Computed values

DD-PBE0 on HSE06 geometries run on gallium phosphide, P-on-Ga antisite defect (P_Ga), charge +1, spin 1/2, about C3v symmetry, nucleus: P with 4 P at 2.25 to 2.57 Å, part of the defect, 2.57 Å from the atom with the most spin (remark: the isotropic part lacks core polarization) finished: isotropic component of the phosphorus-31 hyperfine tensor = 2250 MHz, ³¹P dipolar HFC A_dip (A∥ = A_iso + 2A_dip) = 25.1 MHz